Computed values

| Compound | System | Theory | Remark | log10 of the surface reaction rate constant in s⁻¹, starting from the adsorbed state, at 100 °C | log10 of the surface reaction rate constant in s⁻¹, starting from the adsorbed state, at 200 °C | log10 of the surface reaction rate constant in s⁻¹, starting from the adsorbed state, at 300 °C | log10 of the surface reaction rate constant in s⁻¹, starting from the adsorbed state, at 400 °C |
|---|---|---|---|---|---|---|---|
| low-cristobalite SiO₂(101) with 4.9 single silanol groups per square nanometre | reaction O-H* + Co(EtCp)2 → O-Co(EtCp)* + EtCpH (first ligand exchange), 1.63 nm² cell | transition-state theory on HSE06-D3(BJ)//r2SCAN+rVV10 with a ωB97M-V cluster correction | r2SCAN+rVV10 missed its lab check on barriers; a spin crossing wasn't calculated; its electronic state is in doubt; the products lie above the transition state | -4.1 | -0.6 | 1.7 | 3.4 |